Compound  Symmetry  Method  Result
tetragonal BCsN$_{2}$Na$_{2}$  I4/mmm  DFT (r2SCAN)  density 3.63 g/cm³; energy above competing phases -37 meV/atom; cohesive energy 3.74 eV/atom
rhombohedral PdSe$_{6}$Ti$_{3}$  R-3  r2SCAN+rVV10  bulk modulus 65 GPa
tetragonal CdIn$_{5}$Tm$_{2}$ (1 1 1) surface  P4/mmm  DFT (r2SCAN)  surface energy 0.93 J/m2
hexagonal CoGaZr  P-62m  DFT (r2SCAN)  density 7.86 g/cm³; energy above competing phases 5 meV/atom; cohesive energy 4.94 eV/atom; states at Fermi level 0.60 per eV per atom